compound & space group & case & theory & result \\
\hline
trigonal In3CuCo & P3m1 & - & SCAN & calculated band gap 0.00 eV \\
tetragonal SnBe2SiAs4 & I-4 & +1.6% biaxial strain in the (110) plane & PET-OMat-S (machine-learned potential) & volume 21.5 Å³ per atom \\